Simulation summary

Calculations on LiBiSiO$_4$ (Pnma) (gap: HSE06, wavelength: 589, thickness: 500) with r²SCAN with spin-orbit coupling, by independent particles and with the shift to HSE06's gap, at long wavelengths yield an index of refraction n(λ → ∞) at the independent-particle level with spin-orbit effects of 2.01 and a zero-frequency IPA birefringence including spin–orbit interaction of 0.073. With r²SCAN with spin-orbit coupling, by independent particles and with the shift to HSE06's gap, at long wavelengths, we obtain for Cd3Te2S (P3m1) (gap: HSE06, wavelength: 589, thickness: 500) an index of refraction n(λ → ∞) at the independent-particle level with spin-orbit effects of 2.62 and a zero-frequency IPA birefringence including spin–orbit interaction of 0.023.